Compound & Space group & Theory & Result \\
\hline
monoclinic Nd$_{2}$HgO$_{4}$ & C2/m, monoclinic & r²SCAN & shear modulus 45.0 GPa; Young's modulus 119 GPa; Poisson ratio 0.32; density 7.85 g/cm³; hydrostatic bulk modulus 103 GPa; universal anisotropy index 0.55 \\
tetragonal Fe$_{4}$Pd$_{5}$Pt & P4/mmm, tetragonal & r²SCAN & resistivity times mean free path along worst axis 16.8 ×10⁻¹⁶ Ω m²; spin polarisation of current 35 % \\
monoclinic Ti$_{4}$Rh$_{2}$Pd$_{3}$ & C2/m, monoclinic & r²SCAN & net magnetic moment 0.17 μB/atom \\
triclinic CaLaMnSnO$_{6}$ & P1, triclinic & HSE & calculated least direct gap 2.49 eV; calculated band gap with spin-orbit coupling 2.39 eV \\